{"compound": "K2TiF6", "space_group": "P-3m1", "system": "(10-10) surface, 14.8 Å film", "method": "PBEsol", "electron affinity [eV]": 2.49}
{"compound": "SrCaAl2O6", "space_group": "P4/mmm", "system": "neutral O vacancy (VO) (site 1 of 2), 30-atom simulation cell", "method": "AM05", "remark": "doubtful", "density of states within about 0.4 eV of the Fermi level [states/eV per atom]": 0.480}